## Zr8GeSi7 (P-1, no. 2)
r2SCAN results
minimum principal CTE α_min at 300 K (r2SCAN): 6.6 10⁻⁶/K
maximum directional CTE α_max (r2SCAN, 300 K): 8.5 10⁻⁶/K